According to r2SCAN+rVV10, the rubidium sodium yttrium bromide Rb2NaYBr6 (P2_1/c, no. 14) has an electron mass (at 3° from the normal to the ab plane) of 4.3 m_e, an electron mass (along b) of 5.8 m_e and an electron mass (at 3° from a) of 12 m_e.
At the r2SCAN+U level, K4LiNp3O12 (I4/mmm) shows an electrons per atom (filled shells, K 3p) of 6.0, a band centre from the valence band top (filled shells, K 3p) of -11.74 eV, an electrons per atom (filled shells, Np 6d) of 1.7, a band centre from the valence band top (filled shells, Np 6d) of -3.21 eV, an electrons per atom (filled shells, Np 5f) of 3.6 and a band centre from the valence band top (filled shells, Np 5f) of -1.56 eV.